formula; space group; case; theory; remark; surface energy per unit area [J/m^2]
MnP-type PdGe(100) surface; No. 62; 8.6 Å film; DFT-PBE; doubtful: it includes the strain energy of another functional's geometry; 1.23
AgPdAl2(110) surface; No. 225; 8.9 Å film; DFT-PBE; -; 0.81
Ga2NP(11-20) surface; No. 160; 5.3 Å film; SevenNet-l3i5 (machine-learned potential); -; 0.50
Y2ScInN4(11-20) surface; No. 166; 6.7 Å film; DFT-PBEsol; doubtful: it includes the strain energy of another functional's geometry; 2.18